Calculated properties

[LC-ωPBE-D3(BJ)/SMD//B3LYP-D4 with no outer waters] aqueous conversion of [Ni(C4H4O6)(H2O)5] (octahedral, triplet, ligand bound by 1 carboxyl O, protonated at alcohol O ×2) to [Ni(C4H4O6)(H2O)4] (octahedral, triplet, ligand bound by 2 carboxyl O, protonated at alcohol O ×2), balanced by liquid water; ligand, in any protonation state: L-tartrate (remark: not checked against measurements): ΔG⦵ at 25 °C = 6.1 kJ mol⁻¹
[DFT (LDA)] wurtzite-phase GaN in which phosphorus occupies 4.17% of the anion positions, stress-free, Ga48P2N46 cell (remark: the same calculation in HSE06 missed its lab check): theoretical E_gap (counting any defect levels) = 1.8 eV
[RPBE on rescaled r²SCAN geometries] Ta (tantalum) (No. 229), isolated 0.5 nm thick (100) slab, 3 atomic layers (remark: not checked against measurements): excess energy with respect to bulk at 0 K = 1.082 eV/atom, excess energy per unit nominal surface area at 0 K = 2.33 J m⁻²
[r²SCAN + a Boltzmann size-effect model] TiPt₈ (No. 139), (110) top surface, current along [001], single crystal with fully diffuse surfaces (remark: not checked against measurements; its bulk resistivity comes from a calculation that missed its lab check): electrical resistivity at T = 295 K for a square cross-section interconnect line with 5 nm width = 26.2 μΩ cm, electrical resistivity at T = 295 K for a square cross-section interconnect line with 10 nm width = 19.0 μΩ cm, electrical resistivity at T = 295 K for a square cross-section interconnect line with 20 nm width = 15.0 μΩ cm
[DFT (r2SCAN)] interstitial C at the asymmetric 61.9° grain boundary (1 -5 5)/(-7 -1 1) (Σ17) in bcc Mo, site ranked 1 of 64 from the most stable by a learned potential, 0.71 solute atoms per nm²: closest C-Mo approach = 2.09 Å, net atomic charge of the C solute from Bader analysis = -1.55 e, V_Voronoi(C solute) = 10.4 Å³
[ωB97X-D3(BJ)] reaction of SiH₃N(CH₃)₂ with Si₂H₆ to form CH₃N(CH₃)SiH₂SiH₃ and SiH₄ in the gas phase: activation entropy at 298 K and 1 bar relative to the separated reactants on the singlet surface = -186.0 J/(mol K), ΔZPVE from the separated reactants to the singlet TS = 10.5 kJ mol⁻¹
[r²SCAN+rVV10//rev-vdW-DF2] reaction AlH(hfac)* → Al(hfac)* + H* on Ru(0001), hfac: hexafluoroacetylacetonate (remark: the same calculation in rev-vdW-DF2 missed its lab check): Ea from the adsorbed reactant = 0.08 eV
[r²SCAN on r²SCAN+rVV10 geometries] clean monoclinic ZrO₂(1̄11) slab, N atom (in C2H6N; bonded to 2 C, and to Zr of the surface) of the adsorbed product of the step Hf(NMe2)4 → Hf(NMe2)3* + NMe2*, coverage 0.75 per nm² (remark: the product may have lower forms): atoms-in-molecules (AIM) charge on N in the ground state = -1.29 e, final-state Bader charge of N, including the core-hole charge = -1.20 e, increase in the adsorbate's Bader electron population with the core hole (an overestimate of the charge transfer) = 0.31
[PBEsol ΔSCF on r²SCAN+rVV10 geometries] H-terminated Si(100)-(2×1) (one H per dimer atom), Ru atom (in C7H10Ru; bonded to H and 5 C, and to 2 Si of the surface) of the adsorbed product of the step Si-H* + Ru(EtCp)(dmpd) → Si-Ru(EtCp)* + Hdmpd (dmpd = 2,4-dimethylpentadienyl), coverage 0.85 per nm² (remark: not checked against measurements; the product may have lower forms; less sure, as electrons probably drifted into a level that the hole pulls down; less sure for a transition metal in a compound): core-level Ru 3d5/2 binding-energy shift (relative to Ru bonded to 10 C in gaseous Ru(EtCp)(dmpd)) = -1.03 eV
[a collision-limit estimate on r²SCAN-D4//PBE0-D3(BJ)] gas-phase reaction Y(hfac)3 → Y(hfac)2 + hfac, hfac: hexafluoroacetylacetonato (remark: not checked against measurements): upper-limit estimate of log10(k∞ / s⁻¹) at T = 200 °C = -28.5, upper-limit estimate of log10(k∞ / s⁻¹) at T = 300 °C = -19.8, upper-limit estimate of log10(k∞ / s⁻¹) at T = 400 °C = -13.6
[DD-RSH-CAM] beta-silicon nitride, Ag substitutional on Si (Ag(Si)): minimum Ag–N interatomic distance in charge state +1 = 1.93 Å, off-center displacement of Ag (charge state +1) = 0.53 Å, minimum Ag–N interatomic distance in charge state 0 = 1.99 Å, off-center displacement of Ag (charge state 0) = 0.17 Å, minimum Ag–N interatomic distance in charge state -1 = 2.01 Å, off-center displacement of Ag (charge state -1) = 0.16 Å
[r²SCAN-D4//ωB97X-D3(BJ)] dissociative electron attachment to gas-phase WF₂Cl₃ yielding F⁻ and WFCl₃ (remark: not checked against measurements): 0 K thermochemical threshold energy = 1.52 eV
[ωB97M-V//ωB97X-D3(BJ)] dissociative ionization of gaseous TiH₃Cl into TiH₂Cl + H⁺ + 2 e⁻ by electron impact (remark: not checked against measurements): 0 K thermochemical threshold energy = 15.66 eV
[r²SCAN + Boltzmann transport with electron-phonon scattering] B1 yttrium bismuthide (remark: this method missed its lab check on Hall coefficients for a constant mean free path; without dispersion, so weakly bound layers or chains may lie too far apart): ordinary Hall effect (OHE) coefficient at 295 K (weak field, negative for electrons) = 10.5 ×10⁻¹⁰ m³/C, 295 K carrier Hall mobility (phonon scattering only) = 38 cm² V⁻¹ s⁻¹
[scalar-relativistic LDA] B + Bi system (two neutral atoms in free space), lowest electronic state found, relative to the separate atoms (remark: not checked against measurements): pair interaction energy at an interatomic distance of 0.2 Å = 6611.2 eV, pair interaction energy at an interatomic distance of 0.25 Å = 4125.7 eV, pair interaction energy at an interatomic distance of 0.3 Å = 2722.2 eV, pair interaction energy at an interatomic distance of 0.35 Å = 1854.4 eV, pair interaction energy at an interatomic distance of 0.4 Å = 1306.1 eV, pair interaction energy at an interatomic distance of 0.45 Å = 948.7 eV
[DFT (r2SCAN)] amorphous indium gallium zinc oxide with an atomic ratio of In:Ga:Zn = 5:1:3, O atom (neighbours Ga at 1.86 Å (which has 4 O), In at 2.10 Å (5 O), In at 2.27 Å (6 O); 2.73 Å from the defect) at an O vacancy (charge +2; the missing O was bonded to 1 In, 1 Ga and 2 Zn; nearest metals Zn at 2.0 Å, Zn at 2.3 Å, In at 2.6 Å, Ga at 2.9 Å and Ga at 3.2 Å) (remark: such values missed their lab check; a learned potential made the glass; includes a lasting rearrangement of the glass): oxygen-17 quadrupolar coupling C_Q = -5.75 MHz, η (EFG) = 0.80
[r²SCAN ΔSCF] α-aluminum oxide (No. 167), H-C pair (Hᵢ–C(Al)), charge 0, atom: C with 1 H at 1.04 Å and 3 O at 1.45 Å, part of the defect (remark: such values missed their lab check): initial-state component of the C 1s XPS chemical shift, referenced to carbon substituting for aluminum in the +1 charge state = -2.99 eV
[r²SCAN ΔSCF] pair of (001) TiN electrodes separated by amorphous HfO₂ and amorphous SiO₂ (stack enriched in O by 1.7 atoms/nm²), N atom (bonded to 1 Ti at 1.91 Å and 2 Hf at 1.96 to 2.07 Å; 0.1 Å from the defect's centre; 2.0 Å into the amorphous HfO2 from the electrode's outer plane) at an O vacancy (2.1 Å into the amorphous HfO2 from the electrode's outer plane) in a stack (remark: atoms' shifts narrowly missed their lab check; one small model of the interface; includes a wider rearrangement of the stack; atoms move off their sites): defect-induced shift in the N 1s binding energy of the same atom = -0.85 eV
[RPBE at r²SCAN's lattice] monoclinic hafnia, N-Ta pair (Nᵢ–Ta(Hf)), charge 0, at a 3-fold site of O, C1 symmetry, local vibrational mode: the only one, mainly a stretch of O-N (remark: its lab check passed, but had no case like this): harmonic frequency ω = 890 cm^-1
[transition-state theory on ωB97M-V//r²SCAN+rVV10] α-cristobalite SiO2(101) with 4.9 single silanols per nm², reaction Ge-O-H* + Hf(NMe2)4 → Ge-O-Hf(NMe2)3* + HNMe2 (next cycle's ligand exchange; following O-H* + GeCl4 → O-GeCl3* + HCl and then O-GeCl3* + H2O → O-GeCl2(OH)* + HCl and then O-GeCl2(OH)* + H2O → O-GeCl(OH)2* + HCl and then O-GeCl(OH)2* + H2O → O-Ge(OH)3* + HCl; the grafted Ge is bonded to one O of the surface), 1.63 nm² cell (remark: r2SCAN+rVV10 missed its lab check on barriers; a barrierless path may exist; a lower path may exist): log10 of the rate constant in s⁻¹ from the adsorbed state at 100 °C = 10.7, log10 of the rate constant in s⁻¹ from the adsorbed state at 200 °C = 11.2, log10 of the rate constant in s⁻¹ from the adsorbed state at 300 °C = 11.6, log10 of the rate constant in s⁻¹ from the adsorbed state at 400 °C = 11.9
[DFT (r2SCAN)] amorphous InGaZnO4, O atom (bonded to 2 Ga and 1 Zn; 3.26 Å from the defect) at interstitial H (charge +1; as a hydroxyl; nearest metals In at 2.6 Å, In at 2.6 Å, In at 2.8 Å, Ga at 3.3 Å and In at 3.3 Å) (remark: not checked against measurements; a learned potential made the glass; without the cell's charged background, about 0.2 eV higher per unit of positive charge; with the core hole its sign may differ): initial-state ΔBE(O 1s) vs. the O mean in the defect-free film = 0.48 eV, initial-state ΔBE(O 1s) vs. the same atom without the defect = 0.05 eV
[r²SCAN-D4//ωB97X-D3(BJ)] electron-induced ion-pair dissociation of gaseous W(CO)(NO) into CO⁺ and W(NO)⁻ (remark: not checked against measurements; a ground state's spin is unsure): 0 K thermochemical threshold energy = 14.30 eV
[ωB97M-V//PBE0-D3(BJ)] gas-phase reaction W(NEtMe)6 + NH3 → W(NH2)(NEtMe)5 + HNEtMe (remark: not checked against measurements): 298 K reaction enthalpy = -3.9 kJ mol⁻¹, ΔrG (298 K, 1 bar) = -20 kJ mol⁻¹, ΔrG (500 K, 1 bar) = -30 kJ mol⁻¹, ΔrG (700 K, 1 bar) = -40 kJ mol⁻¹
[ωB97X-D3(BJ)] oxidative addition reaction Ru(CO)₄ + NH₃ → RuH(NH₂)(CO)₄ in the gas phase: Hirshfeld charge on Ru in the product = 0.27 e
[r²SCAN on r²SCAN+rVV10 geometries] bare AlN(10-10), surface N atom (bonded to 3 Al, and to Al of the adsorbate; level with the adsorbate-free surface's top heavy atom; one of 2 alike) beside intact adsorbed AlCl3, coverage 1.08 per nm² (remark: at best metastable, as a reacted form is lower): atoms-in-molecules (AIM) charge on N in the ground state = -2.38 e, final-state Bader charge of N, including the core-hole charge = -1.76 e
[scalar-relativistic r²SCAN] Au + Tl system (two neutral atoms in free space), lowest electronic state found, head-on collision, by centre-of-mass energy (remark: not checked against measurements): minimum interatomic separation R_min in a collision at 300 eV = 1.060 Å, minimum interatomic separation R_min in a collision at 1000 eV = 0.803 Å, minimum interatomic separation R_min in a collision at 3000 eV = 0.602 Å
[LAK ΔSCF on r²SCAN geometries] amorphous indium gallium zinc oxide with an atomic ratio of In:Ga:Zn = 2:1:1, Ga atom (neighbours O at 1.82, 1.83 and 1.90 Å; H at 1.59 Å; nearest metal Ga at 3.07 Å; 1.59 Å from the defect) at an O vacancy holding one H (charge -1; as H on metal; the missing O was bonded to 2 In and 1 Ga; nearest metals In at 1.9 Å, Ga at 2.1 Å, In at 2.3 Å, Zn at 2.7 Å and Zn at 3.2 Å) (remark: not checked against measurements; a learned potential made the glass; it may ionize in a larger cell; metals trap two of the electrons, and in HSE06 such forms are almost never as stable as charge +1; without the cell's charged background, about 0.2 eV higher per unit of positive charge): Ga 2p core-level shift (CLS) from the mean Ga binding energy in the pristine film = -0.34 eV
[DFT (r2SCAN)] amorphous In-Zn oxide (In:Zn = 1:5), O atom (bonded to 1 In and 4 Zn; 2.71 Å from the defect) at an O vacancy holding two H (charge 0; as two H on metals; the missing O was bonded to 3 In; nearest metals In at 2.0 Å, In at 2.3 Å, In at 2.8 Å, Zn at 3.5 Å and Zn at 3.6 Å) (remark: not checked against measurements; a learned potential made the glass; with the core hole its sign may differ): initial-state ΔBE(O 1s) vs. the O mean in the defect-free film = 0.22 eV, initial-state ΔBE(O 1s) vs. the same atom without the defect = -0.14 eV
[r²SCAN-D4//ωB97X-D3(BJ)] gaseous WF2Cl2, name: dichlorodifluorotungsten (remark: not checked against measurements): ionization energy without geometry relaxation = 8.42 eV, IP_ad = 7.99 eV, EA (vertical) = 0.90 eV, adiabatic electron affinity EA_ad = 2.33 eV, negative-ion vertical detachment energy = 2.57 eV
[ωB97M-V//r²SCAN+rVV10] bulk MgF2 (P42/mnm), etch reaction MgF2(s) + HI(g) → MgFI(g) + HF(g) (remark: only r2SCAN+rVV10 has a lab check's verdict): overall reaction energy, normalised to the number of atoms removed = 3.89 eV
[DFT (r2SCAN)] ZnO (zinc oxide), vacancy-Cu pair (v(O)–Cu(Zn)), charge -1 (remark: such values missed their lab check): O 1s core-electron binding energy shift ΔCEBE referenced to defect-free bulk (initial-state model, mean of 3 atoms at a distance of 2.6 Å from the defect centre) = -0.75 eV, initial-state shift in O 1s core-electron binding energy (ΔCEBE) from its perfect-crystal value, for a single atom 3.1 Å from the defect center = -0.51 eV, O 1s core-electron binding energy shift ΔCEBE referenced to defect-free bulk (initial-state model, mean of 4 atoms at a distance of 3.3 Å from the defect centre) = -0.45 eV, O 1s core-electron binding energy shift ΔCEBE referenced to defect-free bulk (initial-state model, mean of 2 atoms at a distance of 3.6 Å from the defect centre) = -0.40 eV, O 1s core-electron binding energy shift ΔCEBE referenced to defect-free bulk (initial-state model, mean of 2 atoms at a distance of 3.7 Å from the defect centre) = -0.37 eV
[DFT (r2SCAN)] amorphous indium gallium zinc oxide with an atomic ratio of In:Ga:Zn = 4:1:1, O atom (neighbours Ga at 1.91 Å (which has 5 O), Ga at 2.05 Å (4 O), In at 2.10 Å (5 O), In at 2.24 Å (6 O); 2.73 Å from the defect) at an O vacancy holding one H (charge 0; as H on metal; the missing O was bonded to 3 In and 1 Zn; nearest metals In at 1.9 Å, Ga at 1.9 Å, In at 2.5 Å, In at 3.0 Å and Zn at 3.0 Å) (remark: a learned potential made the glass; the structure isn't a minimum in HSE06; it may ionize in a larger cell; this form is never the stable one in HSE06): spin-up minus spin-down s-electron count in the atomic PAW sphere = 0.003 electrons, atomic p spin population (PAW sphere) = 0.035 electrons